Calculated properties

## Y2Pd3CuAl4 (P-4m2)
r2SCAN results
orbital-resolved DOS at E_F for Y 4d (eV⁻¹ per Y atom): 1.05
orbital-resolved DOS at E_F for Pd 4d (eV⁻¹ per Pd atom): 0.24
orbital-resolved DOS at E_F for Cu 3d (eV⁻¹ per Cu atom): 0.12
orbital-resolved DOS at E_F for Al 3p (eV⁻¹ per Al atom): 0.61

## tetragonal ScMgRh4In2 (P4/mmm, tetragonal)
r2SCAN results
orbital-resolved DOS at E_F for Sc 3d (eV⁻¹ per Sc atom): 0.19
orbital-resolved DOS at E_F for Rh 4d (eV⁻¹ per Rh atom): 0.26
orbital-resolved DOS at E_F for In 5s (eV⁻¹ per In atom): 0.030
orbital-resolved DOS at E_F for In 5p (eV⁻¹ per In atom): 0.15

## tetragonal Ti2CoGa2 (I41/amd, tetragonal)
r2SCAN results
orbital-resolved DOS at E_F for Ti 3d (eV⁻¹ per Ti atom): 0.82
orbital-resolved DOS at E_F for Co 3d (eV⁻¹ per Co atom): 0.45
orbital-resolved DOS at E_F for Ga 4s (eV⁻¹ per Ga atom): 0.007
orbital-resolved DOS at E_F for Ga 4p (eV⁻¹ per Ga atom): 0.10

## rhombohedral Y2MgP (R-3m, rhombohedral)
r2SCAN+rVV10 results
orbital-resolved DOS at E_F for Y 4d (eV⁻¹ per Y atom): 0.93
orbital-resolved DOS at E_F for P 3p (eV⁻¹ per P atom): 0.044

## tetragonal ScCuAs2 (P4/nmm, tetragonal)
r2SCAN results
orbital-resolved DOS at E_F for Sc 3d (eV⁻¹ per Sc atom): 0.20
orbital-resolved DOS at E_F for Cu 3d (eV⁻¹ per Cu atom): 0.087
orbital-resolved DOS at E_F for As 4s (eV⁻¹ per As atom): 0.024
orbital-resolved DOS at E_F for As 4p (eV⁻¹ per As atom): 0.22

## tetragonal Zr2CrNi9 (P4/mmm, tetragonal)
r2SCAN results
orbital-resolved DOS at E_F for Zr 4d (eV⁻¹ per Zr atom): 0.21
orbital-resolved DOS at E_F for Cr 3d (eV⁻¹ per Cr atom): 2.78
orbital-resolved DOS at E_F for Ni 3d (eV⁻¹ per Ni atom): 0.46

## tetragonal La3PtTe2 (I4/mmm, tetragonal)
r2SCAN+rVV10 results
orbital-resolved DOS at E_F for La 5d (eV⁻¹ per La atom): 1.49
orbital-resolved DOS at E_F for La 4f (eV⁻¹ per La atom): 0.12
orbital-resolved DOS at E_F for Pt 5d (eV⁻¹ per Pt atom): 0.18
orbital-resolved DOS at E_F for Te 5s (eV⁻¹ per Te atom): 0.002
orbital-resolved DOS at E_F for Te 5p (eV⁻¹ per Te atom): 0.065

## Nb6MnRu5 (Immm)
r2SCAN results
orbital-resolved DOS at E_F for Nb 4d (eV⁻¹ per Nb atom): 0.91
orbital-resolved DOS at E_F for Mn 3d (eV⁻¹ per Mn atom): 0.56
orbital-resolved DOS at E_F for Ru 4d (eV⁻¹ per Ru atom): 0.55

## cubic TaZn2 (Fd-3m, cubic)
r2SCAN results
orbital-resolved DOS at E_F for Ta 5d (eV⁻¹ per Ta atom): 0.76
orbital-resolved DOS at E_F for Zn 3d (eV⁻¹ per Zn atom): 0.016

## Ho2Al3Ge4 (Cmce)
r2SCAN results
orbital-resolved DOS at E_F for Ho 5d (eV⁻¹ per Ho atom): 0.34
orbital-resolved DOS at E_F for Al 3p (eV⁻¹ per Al atom): 0.11
orbital-resolved DOS at E_F for Ge 4s (eV⁻¹ per Ge atom): 0.033
orbital-resolved DOS at E_F for Ge 4p (eV⁻¹ per Ge atom): 0.14

## monoclinic YBC (C2/m, monoclinic)
r2SCAN results
orbital-resolved DOS at E_F for Y 4d (eV⁻¹ per Y atom): 0.30
orbital-resolved DOS at E_F for B 2p (eV⁻¹ per B atom): 0.15
orbital-resolved DOS at E_F for C 2p (eV⁻¹ per C atom): 0.14

## orthorhombic Y3ZnN (Cmcm, orthorhombic)
r2SCAN results
orbital-resolved DOS at E_F for Y 4d (eV⁻¹ per Y atom): 0.61
orbital-resolved DOS at E_F for Zn 3d (eV⁻¹ per Zn atom): 0.012
orbital-resolved DOS at E_F for N 2p (eV⁻¹ per N atom): 0.039